Computed values

Within r2SCAN+D3(BJ)-ATM, Bi substituting for Pt (site 1 of 2) in TiPt4Se10 in P-3m1 (1 in 12) (remark: doubtful: it includes the strain energy of another functional's geometry) is found to have a substitution energy of 1.32 eV.